DFT (PBEsol) predicts that neutral Rh(Pt) in RhPt3Al4 (No. 146) (relative to the pure elements, supercell of 32 atoms) has a formation energy E_f of 0.25 eV. PBEsol+DMFT gives C15b MgYNi4 a max. long-lived d moment (PM state) of 0.110 μB and a highest instantaneous on-site magnetic moment of the d electrons of 0.994 μB. rMS-RPBEl predicts that Ru substituting for Rh in TaMn4Rh (F-43m) (1 in 4) (remark: doubtful: it includes the strain energy of another functional's geometry) has a substitution energy E_sub of 0.13 eV. hybrid DFT (HSE06) gives neutral V(Te) (site 3 of 7) in ordered GeSb2S0.5Te3.5 (No. 8) (relative to the pure elements, supercell of 42 atoms) (remark: doubtful: it includes the strain energy of another functional's geometry) a formation energy E_f of 0.94 eV. BEEF-vdW gives the (110) facet of CaZnTeO5 (No. 15) (10.1 Å slab) an E_vac − E_CBM of 4.12 eV. SG4 predicts that Cu2Sb3 (R-3c) has a density of states within about 0.2 eV of the Fermi energy of 0.364 states/eV per atom. hybrid DFT (HSE06) gives the (100) facet of YRhPO (No. 129) (7.8 Å slab) an ionization potential (IP) of 4.33 eV. DFT (r2SCAN) gives Zn(Ga) (site 4 of 4) in Ga2S3 (No. 8) (sublattice concentration 1/12) a unit-cell edge length a of 16.32 Å, a unit-cell parameter b of 3.628 Å, a c of 9.053 Å, a mean dopant–neighbour distance over the 4 closest atoms of 2.328 Å and a volume change per atom of 0.311 %.